{"formula": "tetragonal BeAl₂SiN₄", "sg": "No. 121", "xc": "HSE06", "calculated VBM–CBM gap [eV]": 4.69}
{"formula": "cubic TcN", "sg": "No. 221", "case": "(221)-oriented surface", "xc": "r²SCAN", "E_vac − E_F [eV]": 4.73}
{"formula": "alpha-Fe₂O₃", "sg": "No. 167", "xc": "HSE06", "largest atomic magnetic moment [Bohr magnetons]": 3.93, "saturation magnetic polarisation J_s [T]": 0.00, "min(E_non-FM) − E_FM [meV per magnetic atom]": -245, "expt.": "ordered moment 4.9 μB (hematite, for Fe, bulk), saturation magnetisation 0.00314 T (hematite, weak moment from spin canting)"}
{"formula": "Cs4SiBr3", "sg": "I-43m", "xc": "r²SCAN", "volume per atom [Å³ per atom]": 47.1}